| Crystal | Space group | System | Method | Remark | Result | experiment |
|---|---|---|---|---|---|---|
| HfSSe | P3m1 | at 0.5 GPa | PBE0 | - | calculated min. direct gap 3.132 eV | - |
| SnS2 | - | sheet | HSE06@PBE | - | calculated energy gap 2.4 eV | - |
| Sn7C | P-43m | -1.5% isotropic strain within the (001) plane | GFN1-xTB (tight binding) | - | cell volume per atom 28 Å³ per atom | - |
| ordered PbZr0.5Ti0.5O3 | Pmm2 | +0.5% isotropic strain within the (001) plane | LDA+U | doubtful | harmonic average of the effective mass of holes over crystal directions 0.550 m_0 | - |
| ordered Hf0.5Ti0.5Si0.5Ge0.5 | Pmmm | - | PBEsol | - | volumetric mass density 8.310 g cm⁻³; mean nearest-neighbor separation 2.671 Å; lattice parameter a 3.749 Å; lattice constant b 3.806 Å; lattice constant c 4.580 Å; average nearest-neighbor distance at the 12-coordinate Hf site 2.869 Å | - |
| RuTiS4 | Cmmm | at 10 GPa | PW91 | - | density of states within about 0.2 eV of the Fermi energy 0.602 states/eV per atom | - |
| cubic ZnSe | - | - | PBEsol | doubtful | static dielectric constant 10 | static permittivity 9.2 (300 K) |
| CdSnZnO3 | Pmm2 | - | PBE | - | harmonic average of the effective mass of holes over crystal directions 1.026 m_0 | - |